Simulation summary

monoclinic Ti$_{4}$N$_{5}$ [C2/m, No. 12]
functional: r²SCAN
ρ: 4.67 g/cm³
atomization energy per atom: 6.48 eV atom⁻¹
total density of states (TDOS) at E$_{F}$: 0.215 per eV per atom

orthorhombic Ir$_{5}$La$_{2}$B$_{4}$ [Fmmm, No. 69]
functional: r²SCAN
ρ: 13.37 g/cm³
energy above the lowest-energy combination of other phases: -15 meV atom⁻¹
atomization energy per atom: 7.01 eV atom⁻¹
total density of states (TDOS) at E$_{F}$: 0.26 per eV per atom

ZrS [P4/nmm]
functional: r²SCAN
ρ: 5.68 g/cm³
energy above the lowest-energy combination of other phases: 197 meV atom⁻¹
atomization energy per atom: 5.99 eV atom⁻¹
total density of states (TDOS) at E$_{F}$: 0.67 per eV per atom

orthorhombic W$_{3}$B [Cmcm, No. 63], spin polarisation off
functional: r²SCAN
ρ: 17.69 g/cm³
total density of states (TDOS) at E$_{F}$: 0.398 per eV per atom

tetragonal AuPt$_{3}$UTh [P$\bar{4}$m2, No. 115]
functional: r²SCAN
ρ: 16.52 g/cm³
energy above the lowest-energy combination of other phases: 15 meV atom⁻¹
atomization energy per atom: 6.32 eV atom⁻¹
total density of states (TDOS) at E$_{F}$: 0.50 per eV per atom

hexagonal Al$_{4}$LaSr [P6/mmm, No. 191]
functional: r²SCAN
ρ: 3.42 g/cm³
atomization energy per atom: 3.75 eV atom⁻¹
total density of states (TDOS) at E$_{F}$: 0.35 per eV per atom

orthorhombic Na$_{3}$SbS$_{4}$ [Cmc2$_{1}$, No. 36]
functional: r²SCAN
ρ: 2.84 g/cm³
energy above the lowest-energy combination of other phases: -14 meV atom⁻¹
atomization energy per atom: 3.14 eV atom⁻¹

Cu2CdI4 [C2/m]
functional: optB86b-vdW
ρ: 5.76 g/cm³
energy above the lowest-energy combination of other phases: 18 meV atom⁻¹

tetragonal Ni$_{4}$ThLa [P4/nmm, No. 129]
functional: PBEsol
ρ: 9.67 g/cm³
total density of states (TDOS) at E$_{F}$: 0.44 per eV per atom

tetragonal AlTh$_{2}$ [I4/mcm, No. 140]
functional: PBE
ρ: 9.65 g/cm³
energy above the lowest-energy combination of other phases: -10 meV atom⁻¹
atomization energy per atom: 5.57 eV atom⁻¹
total density of states (TDOS) at E$_{F}$: 1.00 per eV per atom
experiment: density 9.61 g/cm³ (CuAl2 type (C16))

monoclinic CdTl$_{2}$O$_{2}$Cl$_{4}$ [P2$_{1}$/m, No. 11]
functional: r2SCAN+rVV10
ρ: 5.73 g/cm³
energy above the lowest-energy combination of other phases: 15 meV atom⁻¹
atomization energy per atom: 2.94 eV atom⁻¹

orthorhombic V$_{2}$Si$_{2}$O$_{9}$ [Pmn2$_{1}$, No. 31]
functional: r²SCAN
ρ: 2.15 g/cm³
atomization energy per atom: 6.08 eV atom⁻¹